DFT results

half-Heusler yttrium palladium bismuthide by DFT (LDA) → bulk modulus 94 GPa
CoNi4Si10 (space group I4/mmm) by SevenNet-l3i5 (machine-learned potential) → bulk modulus 161 GPa
Ba2LaS6Ta (space group Fm-3m), under 4 GPa by MACE-MPA-0 (machine-learned potential) → bulk modulus 80 GPa
B2GeO6Pb (space group R-3), (0001)-plane biaxial strain: -0.5% by CHGNet 0.3.0 (machine-learned potential) → volume 11.5 Å³ per atom
TeO2 (tellurium dioxide) (space group P4_2/mnm) by SCAN (remark: doubtful: it includes the strain energy of another functional's geometry) → energy relative to the P212121 structure 271.6 meV/atom
ILuRbSb (space group R3m), under 4 GPa by HSE06@PBE → calculated smallest direct gap 1.873 eV
CoO2Sn (space group Pmmm) by MS2 → largest spin moment on one atom 2.231 μB
AgAlCuPt (space group F-43m) by DFT (PBE) → density of states within about 0.2 eV of the Fermi level 0.322 states/eV per atom, mean Fermi velocity 10.59 10⁵ m/s
2H-silicon carbide (space group P6_3mc), (10-10)-plane biaxial strain: +1.2% by DFT (PBEsol) → mean electron mass 0.36 electron masses [lab value: unstrained SiC (α, wurtzite, P63mc): electron mass = 0.6 m_e]
Pb2SbI (space group P4/mmm) by DFT (PBE) → volume 36.2 Å³ per atom
GeO4Si (space group C2/c) by DFT (PBEsol) → lattice constant a 4.888 Å, lattice constant b 15.27 Å, lattice constant c 5.372 Å, density 3.004 g/cm³, mean distance to the nearest neighbour 1.654 Å, β of the conventional cell 114.7 °
AgAuBi2Sn6 (space group C2) by r²SCAN+rVV10 → volume 26.3 Å³ per atom
MnS2 (manganese disulfide) (space group Pnnm), +4.5% biaxial strain parallel to (001), zero out-of-plane strain by SevenNet-l3i5 (machine-learned potential) → energy relative to the unstrained cell 43.62 meV/atom, mean in-plane stress, positive in tension 9.011 GPa
Al2LaLuO6 (space group R32) by DFT (PBEsol) → calculated band gap 4.92 eV
zinc-blende mercury telluride, +0.8% uniaxial strain parallel to [110] by DFT (PBE) → lowest optical phonon at the zone centre (negative if imaginary) 95.79 cm⁻¹
vacancy-ordered double perovskite cesium hexachlorostannate by MACE-MPA-0 (machine-learned potential) → longitudinal speed of sound in a polycrystal 2.318 km/s, transverse speed of sound in a polycrystal 1.374 km/s, elastic Debye temperature 139.0 K